Crystal  Symmetry  System  Functional  Remark  Result
wurtzite GaN alloyed with In at 8.33% of the cation sites  -  (0001) film, 0% epitaxial strain, one Ga44In4N48 SQS supercell, single-domain state  r²SCAN+rVV10  -  e33 (clamped-ion) -0.86 C/m²; internal-strain term of e33 1.71 C/m²; clamped-ion elastic stiffness constant c33 449 GPa
single Cu adatom on Cu(111) with 25% of the surface-layer atoms replaced by Ga  -  -  r²SCAN+rVV10  the added element's arrangement is assumed  shortest adatom–Cu bond length at the global-minimum site 2.36 Å; height above the topmost atom of the clean surface at the most stable adsorption site 1.66 Å; QTAIM (Bader) charge at the minimum-energy site 0.06 e; unsigned Hirshfeld spin moment of the adatom in its ground-state adsorption site 0.00 Bohr magnetons
(CH3)3SiCl* on an otherwise adsorbate-free Al(111) facet  -  undissociated, 0.91 molecules/nm²  r²SCAN+rVV10  -  Δφ upon adsorption -0.56 eV
the gas-phase reaction Co(CO)3(NO) → Co(CO)3 + NO  -  -  PBE0-D3(BJ)  not checked against measurements; the functionals disagree widely  enthalpy of bond dissociation at 298 K 180.5 kJ/mol; ΔrS(298 K, 1 bar) 171 J/(mol K)
reaction Ru(PhEt)(chd)* → Ru(chd)* + PhEt* on Ru(10-11)  -  PhEt: ethylbenzene, chd: 1,3-cyclohexadiene  harmonic transition-state theory on optB88-vdW//rev-vdW-DF2  the same calculation in rev-vdW-DF2 missed its lab check on barriers; the path may rise further; only an estimate, as no saddle converged  log10 of the forward rate constant in s⁻¹ at 200 °C 5.4; log10 of the forward rate constant in s⁻¹ at 300 °C 6.7; log10 of the forward rate constant in s⁻¹ at 400 °C 7.7; log10 of the backward rate constant in site⁻¹ s⁻¹ at 300 °C and unit coverages -20.3; log10 of the probability of reaction per surface impingement from the gas at 300 °C 0.0
splitting of a free RuI2(CO)4 molecule into neutral RuI(CO)4 and I fragments  -  -  PBE0-D3(BJ)//ωB97X-D3(BJ)  not checked against measurements  bond dissociation energy at 0 K 2.15 eV
reaction HfCl4* + Si* → HfCl3* + SiCl* on Si-terminated HfSi(210) (axes b < c < a)  -  -  optB88-vdW//rev-vdW-DF2  the same calculation in rev-vdW-DF2 missed its lab check; the barrier may be too low, as DFT didn't follow the whole path  transition-state energy relative to the separately adsorbed reactants 1.49 eV
wurtzite GaN  P63mc  Mn on Ga's site, charge -1, spin 5/2, about C3v symmetry, nucleus: N with 3 Ga at 1.90 to 1.91 Å and 1 Mn at 2.07 Å, 2.07 Å from the atom with the most spin, mean of 3 alike  hybrid DFT (HSE06)  -  ¹⁴N isotropic hyperfine coupling constant 1.07 MHz; ¹⁴N dipolar HFCC A_dip (A∥ = A_iso + 2A_dip) 0.32 MHz; ¹⁴N nuclear quadrupole coupling constant -1.55 MHz; EFG asymmetry parameter η 0.08; net unpaired spin inside the atomic Voronoi polyhedron 0.064 electrons; spin-up minus spin-down s occupation in the atom's PAW sphere 0.002 electrons
polar orthorhombic (Pca21) Hf0.5Zr0.5O2 with Gd on 6.25% of the cation sites and F on 3.12% of the anion sites  -  stress-free, one quasi-random Hf15Zr15Gd2O62F2 cell, uniform polarization reversal with the polar and spacer layers swapping roles  r²SCAN+rVV10  4f levels left out  transition-state cell volume normalized per cation site 34.13 Å3; calculated electronic band gap (at the transition state) 4.73 eV
oxidation of the Si–Ge bond in Si(GeH3)(OH)2-GeH3 (a cluster model of SiGe) by aqueous H2O2 in the presence of F⁻  -  stepwise oxidation mechanism, with 3 additional explicit waters, etchant as a preformed complex at 1 M  ωB97M-V/C-PCM//B3LYP-D4  this method missed its lab check; the change with temperature is unreliable; ωB97M-V's barriers for Ge and SiGe are far above those from measured etch rates  common logarithm of the transition-state theory (TST) rate per bond per second with 1 molar pre-associated etchant at 80 °C 5.2
cubic Y2O3  Ia-3  Al on Y's site next to Zr on Y's site, charge -1, C1 symmetry, further mode above the host's phonon bands: the only one, largest on an O with 1 Zr, 2 Y and 1 O as neighbours  DFT (r2SCAN)  the structure may be metastable in r2SCAN  harmonic vibrational frequency 672 cm-1
IrO2  P42/mnm  F migration by the interstitial mechanism, in the slowest direction, within the (001) plane  PBEsol + harmonic transition-state theory on rescaled r²SCAN geometries and vibrations  not checked against measurements; most of the impurity would be trapped at vacancies, so a measured diffusivity would be lower  log10 of the diffusion coefficient in m²/s at 100 °C -35.6; log10 of the diffusion coefficient in m²/s at 400 °C -22.5; log10 of the diffusion coefficient in m²/s at 800 °C -16.4; diffusion Ea (local Arrhenius slope, 400 °C) 2.19 eV; log₁₀ of the diffusivity prefactor in m²/s at 400 °C -6.1
tetragonal (P42/nmc) HfO2 with Ca on 3.12% of the cation sites and compensating vacancies on 1.56% of the O sites  -  clamped to the polar phase's (111) plane at +2% biaxial strain, in its own lowest orientation, one quasi-random Hf31CaO63 cell  DFT (PBEsol)  not checked against measurements; the tetragonal cell is distorted, and is tetragonal only on average  average high-frequency dielectric constant ε∞ 5.05
overlayer of O atoms on TiSi(210) (Si termination, b < c < a)  -  slab area 0.97 × 10⁻¹⁴ cm² per cell  r²SCAN+rVV10//rev-vdW-DF2  not checked against measurements; the surface itself rearranges; at best metastable in rev-vdW-DF2; may be far too high, as forms that rebuild the surface were set aside  adlayer formation energy per adsorbate at 19.5/nm², with gas-phase O2 as the reference state -3.89 eV
polar orthorhombic Hf0.5Zr0.5O2 (space group 29) with cation-site Ca at 3.12% and compensating O vacancies on 1.56% of the O sublattice  -  (111) thin film, in-plane biaxial strain +1%, one Zr16Hf15CaO63 quasirandom supercell, homogeneous ferroelectric switching with the path passing through the tetragonal polymorph  DFT (PBEsol)  the same calculation in r2SCAN+rVV10 missed its lab check; real films switch at far lower fields  theoretical intrinsic coercivity from the steepest slope of the polarization-reversal path, forward 10.2 MV/cm; Ec (intrinsic, max. path slope, backward) 7.5 MV/cm
α-cristobalite SiO2(101) with 4.9 single silanols per nm²  -  reaction O-Hf(NEtMe)3* → O-Hf(NEtMe)(NMeCHMe)* + HNEtMe (hydrogen transfer between ligands; following O-H* + Hf(NEtMe)4 → O-Hf(NEtMe)3* + HNEtMe; the grafted Hf is bonded to one O and one OH of the surface), 1.63 nm² cell  transition-state theory on HSE06-D3(BJ)//r²SCAN+rVV10  not checked against measurements; the products lie above the transition state  log10 k (k in s⁻¹) at 100 °C -5.0; log10 k (k in s⁻¹) at 200 °C -1.2; log10 k (k in s⁻¹) at 300 °C 1.3; log10 k (k in s⁻¹) at 400 °C 3.1